DFT results

Crystal; Case; Functional; Remark; Hf 4f7/2 CLS relative to the substrate component [eV]; Initial-state contribution to the substrate-referenced hafnium 4f7/2 binding-energy shift [eV]; Final-state contribution to the Hf 4f7/2 core-level shift relative to the substrate peak [eV]
fluorinated m-HfO2(001) with 7.6 bridging F/nm²; "surface Hf atom (bonded to 4 O and 2 F, and to O of the adsorbate; 1.0 Å below the adsorbate-free surface's top heavy atom) beside intact adsorbed H2O2, adsorption density 0.95 nm⁻²"; r2SCAN ΔSCF on r2SCAN+rVV10 geometries; "its lab check passed, but had no case like this; one of several forms of this termination; the surface is metastable, as it has a lower form; less sure for a transition metal in a compound"; 0.21; -0.10; 0.31